Task: estimate the B2GP-PLYP-D3(BJ)//ωB97X-D3(BJ) result for the gas-phase bond fission of MoBr(CO)₃ yielding Mo(CO)₃ + Br (remark: not checked against measurements).
Answer: bond dissociation energy at 0 K 2.99 eV

Q: What does r2SCAN-D4//ωB97X-D3(BJ) give for the gas-phase dissociative ionization e⁻ + HfCp(NH2)2 → HfCp(NH2)⁺ + NH2 + 2 e⁻ (remark: not checked against measurements)?
A: The thermochemical threshold energy at 0 K is 10.28 eV.

Q: What does r²SCAN give for calcium and silicon co-doped zinc blende AlN, 16.7 at.% Ca and 16.7 at.% Si on the cation sublattice (stress-free, one quasi-random Al32Ca8Si8N48 cell) (remark: not checked against measurements)?
A: The lattice constant a is 4.473 Å.

Task: estimate the PBEsol ΔSCF on r2SCAN+rVV10 geometries result for a C atom (bonded to 3 H and C) of intact adsorbed acetic acid on a-Al<sub>2</sub>O<sub>3</sub> (7.2 OH/nm²) (coverage 0.90 per nm²) (remark: not checked against measurements; one small patch, and a learned potential made the glass; the surface is metastable, as it has a lower form).
Answer: core-level C 1s binding-energy shift (relative to C bonded to 3 H and C in gaseous AcOH) -0.45 eV

Task: estimate the RPBE//r2SCAN+rVV10 result for the reaction H* + H* → H2(g) (recombinative desorption) at neighbouring atoms of two dimers in one row (Si-H and Si-H) on otherwise clean Si<sub>0.5</sub>Ge<sub>0.5</sub>(001)-(2×1) coherently strained to Si (−2.0% strain) (2.36 nm² cell) (remark: r2SCAN+rVV10 missed its lab check on barriers; a higher saddle may lie on the way; one random arrangement of the alloy).
Answer: activation barrier 2.16 eV and reverse barrier (from the adsorbed products) 0.71 eV

Task: estimate the HISS result for an arsenic substitutional on oxygen in monoclinic Ga<sub>2</sub>O<sub>3</sub> (on the O site with 3 Ga neighbours at a mean 1.91 Å, net spin 0 μB at charge +1 and 1 μB at charge 0, in a metastable form at charge +1) (remark: a lower electronic state was found; one charge is never the lowest (negative U); such values missed their lab check).
Answer: vertical photoionization energy (electron release from charge 0) 3.79 eV

Task: estimate the LAK + Landauer transport result for the N-terminated rock-salt TiN(111) / hcp Ru(0001) junction (listed from the bottom up, matched at 7:9 surface cells, strained by up to 1.2%, each crystal's close-packed rows turned from the last one's by 19°) (remark: the same calculation in r2SCAN missed its lab check on sharp joins of pure metals; an idealized interface).
Answer: specific resistance 1.27 fΩ m², mean electron reflection probability (incident from the lower TiN) 61.3 %, mean electron reflection probability (incident from the upper Ru) 70.2 % and Landauer conductance per area 0.5165 ×10¹⁵ S/m²

Q: What does detailed balance with unit sticking on optB88-vdW//rev-vdW-DF2 give for SiF2I2 adsorbed on Si-terminated hexagonal MoSi2(10-11) (remark: the same calculation in rev-vdW-DF2 missed its lab check on binding energies)?
A: The log10 of the desorption rate constant in s⁻¹ (200 °C) is 10.7, the log10 of the desorption rate constant in s⁻¹ (300 °C) is 11.7 and the log10 of the desorption rate constant in s⁻¹ (400 °C) is 12.4.

Q: What does transition-state theory with Eckart tunneling on ωB97M-V//ωB97X-D3(BJ) give for the gas-phase ligand exchange SiCl4 + Al(N(CH3)2)3 → SiCl3N(CH3)2 + Al(N(CH3)2)2Cl (remark: not checked against measurements)?
A: The log10 of the reaction probability per collision (100 °C, high-pressure limit) is -6.9, the log10 of the reaction probability per collision (200 °C, high-pressure limit) is -6.7, the log10 of the reaction probability per collision (300 °C, high-pressure limit) is -6.6 and the log10 of the reaction probability per collision (400 °C, high-pressure limit) is -6.4.

Q: What does r²SCAN give for an O atom (bonded to 2 In and 1 Ga; 3.09 Å from the defect) at an O vacancy (charge +2; the missing O was bonded to 2 In and 2 Zn; nearest metals In at 2.2 Å, In at 2.4 Å, Zn at 2.7 Å, Zn at 2.9 Å and Zn at 3.1 Å) in InGaZnO<sub>4</sub> quenched into the amorphous state at 270 K ps⁻¹ (remark: not checked against measurements; a learned potential made the glass; without the cell's charged background, about 0.2 eV higher per unit of positive charge; with the core hole its sign may differ)?
A: The initial-state O 1s binding-energy shift (relative to its element's mean in the defect-free film) is 0.04 eV and the initial-state O 1s binding-energy shift (relative to the same atom without the defect) is -0.04 eV.

Task: estimate the DFT-LDA result for BaTiO<sub>3</sub> in its perovskite form ((001) film clamped to the lattice of SrMoO3, space group Cm, pseudocubic axes a ≤ b) (remark: not checked against measurements; the cell is polar, so this may be a frozen ferroelectric's response).
Answer: ionic polarization from formal charges 17.2 μC/cm²

Q: What does rev-vdW-DF2 give for Al adatom layer on the (111) face of copper (0.9 nm² cell) (remark: lies above a mixture of thinner and denser layers in rev-vdW-DF2)?
A: The work function (4.4 per nm²) is 4.54 eV, the mean Bader charge per adsorbate (4.4 per nm²) is 0.55 e, the work function (6.7 per nm²) is 4.54 eV, the mean Bader charge per adsorbate (6.7 per nm²) is 0.50 e, the work function (8.9 per nm²) is 4.47 eV and the mean Bader charge per adsorbate (8.9 per nm²) is 0.43 e.

Task: estimate the r2SCAN+rVV10 result for O/TiN(100) with 5.6 O atoms nm⁻² adsorbed on the originally clean surface (0.71 nm² cell) (remark: a rebuilt layer, which a real surface needn't reach).
Answer: number of broken back bonds in the cell 12

Q: What does PBE0-D3(BJ)//ωB97X-D3(BJ) give for the gas-phase dissociative electron attachment e⁻ + CHF=CH → C2H2 + F⁻ (parent molecule: 2-fluorovinyl radical) (remark: not checked against measurements)?
A: The thermochemical threshold energy at 0 K is -1.03 eV.

Task: estimate the r2SCAN+rVV10 result for the reaction Si-C + NH3 → Si-NH2 + H-C of one molecule with one Si-C bond in amorphous SiOCN (hydrogen content 11 at.%, cell composition Si<sub>40</sub>O<sub>40</sub>N<sub>18</sub>C<sub>10</sub>H<sub>14</sub>) (at one 1.89 Å bond picked for a low transition state, with the attacked Si bonded to 2 O, 1 N and 1 C, and the leaving C to 2 H and 2 Si at angles of 101°, 111° and 118° to the bond, with the molecule beside it, before it reacts) (remark: the glass is a bond-switching model).
Answer: Bader charge of the attacked Si 3.09 e, Bader charge of the leaving C -1.43 e, Bader charge of the molecule's N -1.23 e and Bader charge of the transferred H 0.39 e

Q: What does r2SCAN+rVV10 give for RuO4 adsorbed on α-cristobalite SiO2(101) with 4.9 Si-CH3 per nm² (coverage 0.61 per nm², intact) (remark: not checked against measurements; at best metastable, as a reacted form is lower in r2SCAN+rVV10)?
A: The adsorption energy (negative if bound) is -0.34 eV.